Calculated properties

Within GGA-PBEsol, the band of the C-C stretch of CH2 bonded to C and Si (mixed with the C-C stretch of CH3 bonded to C; skeletal bend at Si bonded to C and three O; the higher in wavenumber of 2 such; one mode per cell) at the reacting site after the step O-H* + Si(nPr)(OMe)3 → O-Si(nPr)(OMe)2* + MeOH on α-cristobalite SiO$_{2}$(101) slab bearing 4.9 single silanols (≡Si-OH) per square nanometer of surface (1.6 nm² cell) (remark: not checked against measurements; the product may have lower forms) is found to have an infrared intensity (per cell, field normal to the surface) of 5.1 km/mol.
Within GGA-PBEsol, the band of the scissor of NH2 bonded to Si (2 modes per cell) at the reacting site before the step N-H* + SiMe2(NMe2)2 → N-SiMe2(NMe2)* + HNMe2 on β-Si3N4(0001) with 6.0 NH2 and 6.0 NH per nm² (1.5 nm² cell) (remark: not checked against measurements) is found to have an infrared intensity (per cell, field normal to the surface) of 59 km/mol.
The band of the Si-H stretch of SiH bonded to three Si (2 modes per cell) at the reacting site before the step Si-H* + MoO2Cl2 → Si-MoO2Cl* + HCl on (2×1)-reconstructed Si(100) surface with each dimer atom capped by a single H (1.2 nm² cell) was studied in rev-vdW-DF2 (remark: not checked against measurements), where its infrared intensity (per cell, field normal to the surface) equals 34 km/mol.
Within rev-vdW-DF2, the band of the bend of OH bonded to two Al (the 2nd highest in wavenumber of 3 such; 2 modes per cell) at the reacting site before the step O-H* + MoCl5 → O-MoCl4* + HCl on hydroxylated α-Al2O3(0001), with 15.3 bridging OH per nm² (1.4 nm² cell) (remark: not checked against measurements; less sure, as it couples to atoms that were held) is found to have an infrared intensity (per cell, field normal to the surface) of 1.2 km/mol.
Within r²SCAN+rVV10, the band of the Ge-H stretch of GeH bonded to three Ge (one mode per cell) at the reacting site before the step AsH3(g) + H* → AsH2* + H2(g) (at a surface Ge atom) on Ge(111):H (1.2 nm² cell) (remark: not checked against measurements; this method's intensities are noisy on Si and Ge, and weak ones by twofold or more) is found to have an infrared intensity (per cell, field normal to the surface) of 27 km/mol.
The band of the antisymmetric C-H stretch of CH3 bonded to C (2 modes per cell) at the reacting site after the step O-H* + ZnEt2 → O-ZnEt* + C2H6 on OH-covered monoclinic HfO$_{2}$(-111) (2.3 terminal OH nm⁻², 2.3 bridging OH nm⁻²) (1.3 nm² cell) was studied in r²SCAN+rVV10 (remark: not checked against measurements; the product may have lower forms), where its infrared intensity (per cell, field normal to the surface) equals 35 km/mol.
Within r²SCAN+rVV10, the band of the antisymmetric C-H stretch of CH2 bonded to C and S (mixed with the antisymmetric C-H stretch of CH3 bonded to C; one mode per cell) at the reacting site after the step EtSH → SEt* + H* (EtSH dissociates at a bond to H) on bare Ru(0001) (1.0 nm² cell) (remark: not checked against measurements; the product may have lower forms) is found to have an infrared intensity (per cell, field normal to the surface) of 0.1 km/mol.